Calculated properties

When bis(tert-butylimido)bis(dimethylamido)molybdenum adsorbed on a full inhibitor layer of (dimethylamino)trimethylsilane (bound by SiMe3(NMe2) + H* → SiC3H9* + C2H7N; 2.8 per nm²), less one molecule per cell, on amorphous SiO2 surface with an OH density of 4.1 nm⁻² (1.45 nm² surface unit cell) is calculated with transition-state theory on optB88-vdW//r2SCAN+rVV10 (remark: not checked against measurements; one patch of a glass that a learned potential made; the slab has a lower form; with estimated vibrations), the lg(k_des/s⁻¹), molecular desorption, T = 150 °C is 8.5, the lg(k_des/s⁻¹), molecular desorption, T = 250 °C is 10.7 and the lg(k_des/s⁻¹), molecular desorption, T = 350 °C is 12.1.